DFT results

O6 Si2 Sn1 in No. 21 by GLLB-SC => conduction-band effective mass 0.71 m0